First-principles data

Crystal; Symmetry; System; Theory; Result
MnPd4Ag; Pmmm; -; r2SCAN meta-GGA; "EFG tensor eigenvalue Vzz for Mn 2.31 ×10²¹ V/m²; ηQ(Mn) 0.41; magnitude of e²qQ/h at the Mn site 18.4 MHz; highest Mn NQR frequency 5.36 MHz; EFG tensor eigenvalue Vzz for Ag 0.83 ×10²¹ V/m²; ηQ(Ag) 0.67"
Cr4TiTe8; P-3m1; -; r2SCAN+rVV10; "orbital-resolved DOS at EF for Cr 3d (eV⁻¹ per Cr atom) 0.14; orbital-resolved DOS at EF for Ti 3d (eV⁻¹ per Ti atom) 0.62; orbital-resolved DOS at EF for Te 5s (eV⁻¹ per Te atom) 0.007; orbital-resolved DOS at EF for Te 5p (eV⁻¹ per Te atom) 0.17"
Sr2Zn4In3Ga; P-4m2; -; r2SCAN meta-GGA; "orbital-resolved DOS at EF for Sr 4d (eV⁻¹ per Sr atom) 0.46; orbital-resolved DOS at EF for Zn 3d (eV⁻¹ per Zn atom) 0.012; orbital-resolved DOS at EF for In 5s (eV⁻¹ per In atom) 0.048; orbital-resolved DOS at EF for In 5p (eV⁻¹ per In atom) 0.57; orbital-resolved DOS at EF for Ga 4s (eV⁻¹ per Ga atom) 0.083; orbital-resolved DOS at EF for Ga 4p (eV⁻¹ per Ga atom) 0.44"
LiSeH; Ama2; -; r2SCAN with spin–orbit coupling; "energy separation of the spin-split valence bands 0.00 meV; conduction-band spin splitting 0.00 meV; conduction-band spin-splitting coefficient α 0.14 eV Å"
ZnTlSb; Pnma; -; r2SCAN+rVV10; "number of 3d electrons per zinc atom in filled states 10; band center ε_3d − E_VBM of occupied Zn states -7.36 eV; number of 6s electrons per thallium atom in filled states 1.8; band center ε_6s − E_VBM of occupied Tl states -5.46 eV; number of 6p electrons per thallium atom in filled states 1.4; number of 5s electrons per antimony atom in filled states 1.7"
YScSe3; C2; -; r2SCAN+rVV10; "bulk modulus divided by modulus of rigidity 1.49; longitudinal elastic wave velocity (vl) 4.49 km/s; sound velocity vT (shear mode) 2.68 km/s; Debye velocity 2.96 km/s; Debye temp. 298 K; minimum phonon thermal conductivity 0.63 W m⁻¹ K⁻¹"
Zr5Ni; P4/mmm; -; r2SCAN meta-GGA; "hyperbolic bandwidth 0.00 eV; average interband contribution to Im(ε) in the 800–2500 nm range 59"
BaTiTe3; C2221; -; r2SCAN+rVV10; "number of 5p electrons per tellurium atom in filled states 4.7; mean energy of the filled tellurium 5p states measured from the Fermi level -2.61 eV"
La8RuPd2C; P2/m; Ru-99 Moessbauer spectrometry; r2SCAN meta-GGA; "δIS (Ru, rel. to Ru metal) 0.42 mm/s; quadrupolar coupling constant at the Ru nucleus 0.28 mm/s; EFG tensor eigenvalue Vzz for Ru 3.58 ×10²¹ V/m²; ηQ(Ru) 0.03"
strontium tellurite (SrTeO3); P21/c; -; r2SCAN meta-GGA; "electron effective mass along a direction 4° from the reciprocal axis c* 0.83 m_0; me* at 4° from a 1.1 m_0; electron effective mass me* along the b direction 5.1 m_0"
SrMg2Au4Al; R-3m; -; r2SCAN meta-GGA; "imaginary part of the interband dielectric function at 0.5 eV 67; imaginary part of the interband dielectric function at 0.75 eV 53; imaginary part of the interband dielectric function at 1 eV 34; imaginary part of the interband dielectric function at 1.25 eV 30; imaginary part of the interband dielectric function at 1.5 eV 25; imaginary part of the interband dielectric function at 2 eV 23"
TlYMgCl6; P-31c; -; r2SCAN+rVV10; "number of 6s electrons per thallium atom in filled states 2.0; band center ε_6s − E_VBM of occupied Tl states -2.67 eV; number of 6p electrons per thallium atom in filled states 0.7; number of 4d electrons per yttrium atom in filled states 1.6; number of 3p electrons per chlorine atom in filled states 5.5; band center ε_3p − E_VBM of occupied Cl states -2.01 eV"